Simulation summary

At the DD-PBE0 on HSE06 geometries level, the Cl_O–Ca_Zr pair in m-ZrO2 (charge 0, spin 1/2, on the O site with 3 Zr at a mean 2.09 Å, about C1 symmetry, nucleus: Zr with 7 O at 2.05 to 2.25 Å, 4.5 Å from the atom with the most spin) (remark: this charge is never the stable one; the isotropic part lacks core polarization) shows an axial hyperfine parameter b of ⁹¹Zr (defined by A∥ = a + 2b) of -1.71 MHz. At the PBEsol on r2SCAN geometries level, Sc on Ni's site in Ni3Si (space group Pm-3m) (remark: not checked against measurements) shows a solution energy of Sc relative to bulk Sc and bulk Ni of 0.49 eV. At the r2SCAN+rVV10 level, the band of the antisymmetric Ru-C stretch of CH bonded to two C and Ru (mixed with the skeletal bend at CH bonded to two C and Ru; one mode per cell) at the reacting site before the step O-Ru(C5H5)* + HCOOH → O-Ru(O2CH)* + CpH (earlier: RuCp2 binds at O-H and loses Cp as CpH) on (101) surface of α-cristobalite SiO2 with 4.9 Q³ silanols/nm² (1.6 nm² cell) (remark: such values missed their lab check in r2SCAN+rVV10) shows a vibrational frequency in the harmonic approximation of 477 1/cm and a harmonic wavenumber after deuteration (H → D) of 447 1/cm. According to CCSD(T)//ωB97X-D3(BJ), gaseous SePhCl (name: chloro(phenyl)selenium) (remark: not checked against measurements) has a vertical IP of 8.70 eV, an ionization energy (adiabatic) of 8.24 eV, a vertical first electron affinity of 0.50 eV, an AEA of 1.69 eV and a vertical detachment energy (VDE) of the anion of 2.98 eV. At the HSE06 level, Re_Si in α-Si3N4 (on the 6c site with 4 N neighbours at a mean 1.74 Å) shows a Re–N nearest-neighbour bond length for charge -4 of 1.80 Å, a displacement of Re from the lattice site in charge state -4 of 1.01 Å and a displacement of Re from the lattice site in charge state -5 of 0.92 Å. According to RPBE on rescaled rev-vdW-DF2 geometries, inward diffusion of O at the Al/Co-terminated CoAl(110) surface (the most weakly bound atom of an adsorbed layer of 4.4 O atoms/nm² (3 per cell), with the others left on the surface, from its most stable site on the surface to that up to 2.15 Å deep) (remark: not checked against measurements; a lower route may have been missed; the saddle leads to a state with another adatom moved) has an overall energy barrier without zero-point correction of 2.36 eV. According to collision-limit rate theory on PW6B95-D3(BJ)//ωB97X-D3(BJ), the ligand redistribution WH3Br2(g) + AlH3(g) → WH4Br(g) + AlH2Br(g) (remark: not checked against measurements; no saddle was found, and the real rate may be far lower; the pair may be trapped as a complex; strong spin-orbit coupling is left out) has a log10 of an upper limit on the rate constant (cm³ molecule⁻¹ s⁻¹) at 100 °C in the high-pressure limit of -9.4, a log10 of an upper limit on the rate constant (cm³ molecule⁻¹ s⁻¹) at 200 °C in the high-pressure limit of -9.4, a log10 of an upper limit on the rate constant (cm³ molecule⁻¹ s⁻¹) at 300 °C in the high-pressure limit of -9.3 and a log10 of an upper limit on the rate constant (cm³ molecule⁻¹ s⁻¹) at 400 °C in the high-pressure limit of -9.3. At the ωB97M-V/SMD//B3LYP-D4 level, the first transition state in the aqueous cleavage of the Si-N bond of Si(OSiH3)3-NHSiH3 (a cluster model of silicon oxynitride) by HF with H3PO4 (3 further explicit waters, etchant at 1 mol/L, its parts already together, associative path; at this point: Si-F forms and 2 H transfers) shows a Wiberg bond order between the central Si and the leaving N of 0.53, an IAO atomic charge at the Si centre of 1.89 e, an IAO charge on the leaving N of -0.96 e and a Si-F WBO (bond being formed) of 0.14. At the RPBE//rev-vdW-DF2 level, the reaction Ir(CH2CHCHCH2)(Cp)* → Ir(CH2CHCHCH2)* + (Cp)* on Ir(211) precovered with 7.7 CO per nm² (1.82 nm² cell) (remark: the barrier may be too high, as the path starts above the reactants' lowest state; DFT didn't follow the whole path) shows a transition-state energy referenced to the vapour-phase reactant of 3.55 eV. At the rev-vdW-DF2 level, CH3CH on Al3Ti(110) with Al termination and an C precoverage of 10.7 per nm² (1.4 nm² cell) (remark: the surface itself rearranges; the layer rearranges into a lower form than its reference; the layer has a lower arrangement that the search missed; may include a further rebuilding of the surface) shows a nearest-neighbour C_ads–Al_surf distance of 2.01 Å, a longest C-H bond length in the adsorbate of 1.11 Å and a C–C bond length in the adsorbate of 1.54 Å. At the rev-vdW-DF2 level, the elementary step Ru(acac)2(CO)2(ads) → Ru(acac)(CO)2(ads) + acac(ads) on CH3-precovered Ru(10-15) (4.1 CH3/nm²) (1.69 nm² cell, acac: acetylacetonate) (remark: this method missed its lab check on clean surfaces' barriers; DFT didn't follow the whole path) shows a transition-state energy relative to the adsorbed reactant of 0.65 eV. At the r2SCAN + T-matrix level, Pb_Al in alpha-Al2O3 (charge +1) (remark: not checked against measurements; the defect's scattering is probably a little low; a charged defect's resonance can depend on the cell's size) shows a minimum resonant phonon-scattering frequency, sharp or broad, from the phase shifts δ(ω) of 3.2 THz.